DFT results

* Al7N2P3As2 (space group R3m): r²SCAN ΔEf -0.6 eV per atom
* V2NbGe6 (space group C222): revTPSS (remark: doubtful: it includes the strain energy of another functional's geometry) ΔEf -0.4 eV per atom
* GePbC (space group P-3m1): rSCAN (remark: doubtful: it includes the strain energy of another functional's geometry) ΔEf 0.8 eV per atom
* Al6AgNiPt2 (space group P3m1): GGA-PBEsol ΔEf -0.7 eV per atom
* Ca2LiNaI6 (space group R3): r²SCAN ΔEf -1.8 eV per atom
* MgSnPbTe3 (space group C2/m), C2 order with 57% unlike pairs: HSE (remark: doubtful: a label or description may not fit the structure that was computed) ΔEf -0.5 eV per atom
* Ga3AlNa4O8 (space group P1): GGA-PBEsol ΔEf -2.1 eV per atom
* Ni3PtPdCo3 (space group Fmmm): MACE-MPA-0 (machine-learned potential) ΔEf 0.0 eV per atom
* Pd9Ca2Sr (space group R-3m): GGA-PBEsol ΔEf -0.5 eV per atom
* GaLuY6O (space group F-43m): rMS-RPBEl ΔEf -0.7 eV per atom
* YNi2TaO6 (space group R3): r²SCAN ΔEf -2.5 eV per atom
* Ti2Fe3Al (space group P4/mmm): GGA-PBEsol ΔEf -0.5 eV per atom
* Pt3Ti5 (space group P4/mmm): r²SCAN ΔEf -0.8 eV per atom
* Mg2GeO4 (space group Imma): MACE-MPA-0 (machine-learned potential) ΔEf -2.5 eV per atom
* WTiSe4 (space group P2/m): vdW-DF-cx (remark: doubtful: it includes the strain energy of another functional's geometry) ΔEf -0.7 eV per atom
* In3AgSb2Te2 (space group P-4m2): r²SCAN ΔEf -0.3 eV per atom
* CdZnO2 (space group I41/amd): DFT-LDA (remark: doubtful: it includes the strain energy of another functional's geometry) ΔEf -1.5 eV per atom
* AuW2 (space group I4/mmm): r²SCAN ΔEf 0.4 eV per atom
* HfPd5 (space group Cmmm): r²SCAN ΔEf -0.7 eV per atom
* Ni3C (space group P6_322): vdW-DF-cx (remark: doubtful: it includes the strain energy of another functional's geometry) ΔEf 0.0 eV per atom; vs expt.: Ni3C (R-3c): formation enthalpy 9.2 kcal/mol (298 K)
* AgAuMn (space group I4mm): RPA@PBEsol (remark: doubtful: it includes the strain energy of another functional's geometry) ΔEf -0.1 eV per atom
* Ir3CoMn4 (space group I4/mmm): MACE-MPA-0 (machine-learned potential) ΔEf -0.2 eV per atom
* NiRh5Fe2 (space group I4/mmm): BEEF-vdW ΔEf 0.0 eV per atom
* Pt2Pu2Ge (space group P4/mbm): DFT-LDA (remark: not the ground state) ΔEf -0.7 eV per atom
* CdLaSbS (space group R-3m): GGA-PBEsol ΔEf -1.2 eV per atom
* In6Zr (space group Fm-3m): r²SCAN ΔEf -0.2 eV per atom
* Mo6Fe7 (space group R-3m): DFT-LDA (remark: doubtful: it includes the strain energy of another functional's geometry) ΔEf -0.1 eV per atom
* TaCrSr2O6 (space group P4/mcc): LAK (remark: not the ground state; doubtful: it includes the strain energy of another functional's geometry) ΔEf -3.2 eV per atom
* AlHg2LiSe4 (space group I-4): r²SCAN ΔEf -0.8 eV per atom
* VCsCl6 (space group R-3m): rev-vdW-DF2 (remark: doubtful: it includes the strain energy of another functional's geometry) ΔEf -1.5 eV per atom
* SnGeP2 (space group I-42d): r2SCAN-L ΔEf 0.2 eV per atom
* Cu5MnP (space group P4/mmm): MACE-MPA-0 (machine-learned potential) ΔEf 0.1 eV per atom